Simulation summary

crystal; space group; theory; result
intermetallic TiNb2Al2; P4/mbm; HSE06 hybrid DFT; volume 17 Å3/atom
Mg2Cd2TeS3; Pm; r2SCAN meta-GGA; low-frequency dielectric constant 8